triclinic Hg₂Ag₂P₂Se₃S₅ (P1); r²SCAN+SOC (remark: doubtful: it includes the strain energy of another functional's geometry); mixing enthalpy with respect to Pc AgHgPS₄ and Pc AgHgPSe₄: 0.180 meV per atom